DFT results

Compound	Case	Functional	Remark	Lowest-formation-energy charge state at the VBM of monoclinic ZrO<sub>2</sub> [e]	Lowest-energy charge state with E<sub>F</sub> at the CBM of monoclinic ZrO<sub>2</sub> [e]
O vacancy near the interface of monoclinic ZrO<sub>2</sub> with its (001) face on amorphous SiO<sub>2</sub>	2.6 Å into the monoclinic ZrO2 from interface 2, at a site bonded to 4 Zr	HISS	one site in one model; shallow levels aren't counted	2	0.00